DFT results

Task: estimate the DFT (r2SCAN) result for K$_3$LiO$_4$Rh (space group C2/c).
Answer: magnetic moment 0.00 μ_B/atom

Task: estimate the DFT (r2SCAN) result for B$_2$SbV$_5$ (space group I4/mcm).
Answer: magnetic moment 0.00 μ_B/atom

Q: What does r2SCAN+rVV10 give for Y7BCl12 (space group R-3)?
A: The magnetic moment is 0.10 μ_B/atom.

Task: estimate the DFT (r2SCAN) result for Cu$_2$PuS$_5$Sr$_2$ (space group C2/m).
Answer: magnetic moment 0.40 μ_B/atom

Task: estimate the r2SCAN+rVV10 result for K$_2$La$_2$S$_6$U (space group C2/m).
Answer: magnetic moment 0.00 μ_B/atom

Q: What does DFT (r2SCAN) give for La$_6$NiSn$_2$ (space group P-62m)?
A: The magnetic moment is 0.22 μ_B/atom.

Q: What does r2SCAN+U give for AlCs$_2$O$_{12}$Pu$_3$ (space group C2/m)?
A: The magnetic moment is 0.00 μ_B/atom.

Q: What does DFT (r2SCAN) give for Ba$_4$EuO$_{12}$Pt$_3$ (space group C2/m)?
A: The magnetic moment is 0.25 μ_B/atom.

Task: estimate the r2SCAN+U result for K$_2$MoNpO$_6$ (space group I4/mmm).
Answer: magnetic moment 0.00 μ_B/atom

Q: What does DFT (r2SCAN) give for Cr5Si3B (space group P63/mcm)?
A: The magnetic moment is 0.58 μ_B/atom.

Task: estimate the DFT (r2SCAN) result for MgRhSc$_4$ (space group F-43m).
Answer: magnetic moment 0.13 μ_B/atom

Q: What does DFT (r2SCAN) give for CrS$_3$V (space group R-3)?
A: The magnetic moment is 0.00 μ_B/atom.

Q: What does DFT (r2SCAN) give for Hf2Cr4Ge5 (space group Ibam)?
A: The magnetic moment is 0.00 μ_B/atom.

Task: estimate the r2SCAN+rVV10 result for U2PtSb4 (space group P-4m2).
Answer: magnetic moment 0.00 μ_B/atom

Q: What does DFT (r2SCAN) give for Sc$_2$Si$_2$Zr (space group P4/mbm)?
A: The magnetic moment is 0.00 μ_B/atom.

Q: What does DFT (r2SCAN) give for FeGe$_2$Sc$_6$ (space group P-62m)?
A: The magnetic moment is 0.11 μ_B/atom.

Q: What does r2SCAN+U give for BaNbO$_6$U (space group P-31c)?
A: The magnetic moment is 0.11 μ_B/atom.

Task: estimate the DFT (r2SCAN) result for Cu$_2$NiPd$_2$ (space group C2/m).
Answer: magnetic moment 0.20 μ_B/atom

Q: What does DFT (r2SCAN) give for K$_3$O$_7$PuSi$_2$ (space group Cmcm)?
A: The magnetic moment is 0.38 μ_B/atom.

Task: estimate the r2SCAN+U result for GeNiO$_6$Sb (space group P-31c).
Answer: magnetic moment 0.00 μ_B/atom

Task: estimate the DFT (r2SCAN) result for Ni$_{15}$Sb$_4$V (space group P4/mmm).
Answer: magnetic moment 0.08 μ_B/atom

Q: What does DFT (r2SCAN) give for CaIr(BO3)2 (space group R-3)?
A: The magnetic moment is 0.00 μ_B/atom.

Task: estimate the DFT (r2SCAN) result for Li$_2$Rh$_2$S$_6$U (space group C2/m).
Answer: magnetic moment 0.00 μ_B/atom

Task: estimate the DFT (r2SCAN) result for MnTe$_4$Ti$_2$ (space group C2/m).
Answer: magnetic moment 0.42 μ_B/atom